Calculated properties

* IrMg2Si2 [C2/m], 193Ir Mössbauer parameters: r2SCAN Ir quadrupole splitting -2.91 mm/s, Vzz(Ir) -18.8 ×10²¹ V/m², quadrupole asymmetry parameter for iridium 0.07
* AlAuNi2 [P4/mmm], 197Au Mössbauer parameters: r2SCAN Au quadrupole splitting 0.16 mm/s, Vzz(Au) 1.52 ×10²¹ V/m², quadrupole asymmetry parameter for gold 0.00
* RbAuN12 [C2/c], 197Au Mössbauer parameters: r2SCAN Au quadrupole splitting 1.97 mm/s, Vzz(Au) 18.6 ×10²¹ V/m², quadrupole asymmetry parameter for gold 0.06
* Au2PdSr [R-3m], 197Au Mössbauer parameters: r2SCAN Au quadrupole splitting -2.76 mm/s, Vzz(Au) -23.9 ×10²¹ V/m², quadrupole asymmetry parameter for gold 0.74